Formula, Space group, Method, Remark, Result
Al₆Re, Cmcm, r²SCAN+rVV10, -, formation energy from the elements -0.2 eV atom⁻¹
Al₄As₂O₉, P-3c1, r2SCAN meta-GGA, -, net magnetization 0.0 Bohr magnetons per atom
Ag₂BaSiSe₄, I-42m, r²SCAN+rVV10, without LO-TO splitting, maximum zone-center phonon frequency (no LO-TO splitting) 413 1/cm
SnLiP, P4/nmm, r2SCAN meta-GGA, -, ρ_calc 4.50 g/cm³; cohesive energy 3.02 eV atom⁻¹; density of states at the Fermi energy 0.01 per eV per atom
CdCuAcSe₃, Cmcm, r2SCAN meta-GGA, -, net magnetization 0.0 Bohr magnetons per atom
GaF₃, Fd-3m, TASK, -, calculated difference between the minimum direct gap and the fundamental gap with the TASK functional 0.16 eV
Bi₂MgBa, P2₁/m, r²SCAN+rVV10, -, formation energy from the elements -0.8 eV atom⁻¹
CuMgGe, F-43m, r2SCAN meta-GGA, -, formation energy from the elements -0.1 eV atom⁻¹